With DFT (PBE), we obtain for a Ti dopant on a Zr site (site 1 of 3) in HfZr₃N₄ (hafnium zirconium nitride) (space group P3̄m1) (doped with 16.7% titanium) a D(E) averaged from about 0.4 eV below to about 0.4 eV above EF of 0.272 states/eV per atom. Calculations on intermetallic MnFe₂Ni₃ (space group Pmmm) with DFT (PBEsol) yield a length of lattice vector a of 2.450 angstrom, a lattice constant b of 3.547 angstrom, a lattice constant c of 7.373 angstrom, a density of 8.880 g/cm^3, a nearest-neighbor distance averaged over all atoms of 2.449 angstrom and a shortest interatomic distance d_min of 2.447 angstrom. Calculations on the bismuth oxyselenide(101) surface (space group I4/mmm) (11.2 Å thick) with HSEsol yield a calculated lowest direct band-gap energy E_dir of 2.171 eV. Calculations on a sheet of ZrSn₃S₈ (zirconium tin sulfide) (space group C2/m) (1 layer thick) with PBE0@PBE yield a calculated VBM–CBM gap of 2.5 eV.